Computed values

According to r2SCAN meta-GGA, a (100) slab of A15 Zr3Au has a surface energy of 1.87 J/m². According to r2SCAN meta-GGA, a (100) slab of In2TiO5 in Cmcm, #63 has a surface energy of 0.93 J/m². According to GGA-PBEsol, KGeTe2 in P-421c has a volume of 36.3 Å³ per atom. According to r²SCAN+U, LiAg3W2O8 in Pnnm, #58 has a bulk modulus of 77 GPa.